First-principles data

crystal & space group & case & functional & lattice thermal conductivity (a) [W/(m K)] & lattice thermal conductivity (b) [W/(m K)] & lattice thermal conductivity (c) [W/(m K)] \\
\hline
RhGaCa$_{2}$O$_{5}$ & No. 36 & at 600 K & r2SCAN & 6.2 & 2.2 & 2.1 \\